DFT results

PET-OMat-S (machine-learned potential) run on BaRhZn2 (R3m), (11-20) surface, 6.5 Å film finished: surface energy per unit area = 0.64 J m⁻²
DFT (r2SCAN) run on BaPd6Si4 (P-6m2), neutral Si vacancy (8-fold site), 33-atom cell finished: mean radial displacement of the defect's first coordination shell (positive outward) = 0.070 angstrom, displacement d_max of the most displaced host atom = 0.240 angstrom
r2SCAN+D3(BJ) run on CuO (P4_2/mmc), vanadium substitutional on Cu, 1 in 16 finished: degree of spin polarisation around E_F = 23.68 %, net spin magnetic moment per cell = 1.483 Bohr magnetons, maximum atom-resolved spin moment = 1.376 Bohr magnetons
DFT (PBEsol) run on Co4InSe8 (F-43m), neutral Co vacancy, 26-atom cell finished: electronic density of states near the Fermi level (within about 0.4 eV) = 0.642 states/eV per atom
DFT (PBEsol) run on Hf3PdNiAuAl3 (P3), neutral Hf vacancy, 27-atom cell finished: electronic density of states near the Fermi level (within about 0.4 eV) = 0.585 states/eV per atom
DFT (PBEsol) run on NbPt8 (I4/mmm), (001) surface, 7.8 Å film finished: surface energy per unit area = 2.51 J m⁻²
DFT (LDA) run on FeGe2 (I4/mcm), Os substitutional on Fe, 1 in 8 (remark: doubtful: it includes the strain energy of another functional's geometry) finished: substitution energy E_sub = 0.79 eV
DFT (PBEsol) run on Cu3N (Pm-3m), Sb substitutional on Cu, 1 in 24 finished: calculated occupied-unoccupied gap = 0.000 eV
DFT (PBEsol) run on PtIn2 (Fm-3m), As substitutional on Pt, 1 in 8 finished: electronic density of states near the Fermi level (within about 0.4 eV) = 0.339 states/eV per atom
DFT (LDA) run on ordered Sc0.25In0.25Ga0.5N (C2/m), neutral N vacancy (next to 3 Ga, 1 In and 2 Sc), 32-atom cell, from the pure elements (remark: doubtful: it includes the strain energy of another functional's geometry) finished: formation energy = 3.11 eV
HSE12 run on wurtzite-derived Mg2SbN3, (100) surface, 5.1 Å film finished: calculated minimum direct band gap = 2.800 eV
PET-MAD-S 1.6 (machine-learned potential) run on Rb2Cu2ZrS4 (P-1), Ba substitutional on Rb, 1 in 6 finished: substitution energy E_sub = -1.25 eV